First-principles data

## Sn2MoWO8 (space group Imm2), superlattice with 1/1 periodicity
BEEF-vdW results
near-Fermi-level density of states (DOS, window half-width ≈ 0.4 eV): 0.168 states/eV per atom
spin polarisation of the electronic states near the Fermi level: 48.97 %
maximum local spin moment: 2.245 μ_B

## ordered TaMo1.5W1.5 (space group Pmmm), superlattice with 1/1 periodicity
r²SCAN results
near-Fermi-level density of states (DOS, window half-width ≈ 0.4 eV): 0.412 states/eV per atom

## Pd2Pt2CoNi (space group P4mm), superlattice with 1/1 periodicity
OFR2 results
near-Fermi-level density of states (DOS, window half-width ≈ 0.4 eV): 1.089 states/eV per atom
spin polarisation of the electronic states near the Fermi level: -47.53 %
maximum local spin moment: 2.072 μ_B

## niobium(IV) selenide (NbSe2) (space group P6_3mc)
OFR2 results
near-Fermi-level density of states (DOS, window half-width ≈ 0.4 eV): 0.545 states/eV per atom